First-principles data

BeGeNa$_{2}$P$_{2}$ (P3m1) by r²SCAN0 → computed band gap 2.77 eV
Al$_{2}$In$_{2}$Li$_{4}$S$_{5}$Se$_{3}$ (P1), ε$_{biax}$ = +1% in the (100) plane by PBEsol → computed band gap 2.45 eV